Computed values

| Crystal | Method | Remark | BDE at 0 K [eV] |
|---|---|---|---|
| removal of one chlorine atom from an isolated Mo(CF3)Cl5 molecule to leave Mo(CF3)Cl4 | PBE0-D3(BJ)//ωB97X-D3(BJ) | not checked against measurements | 1.45 |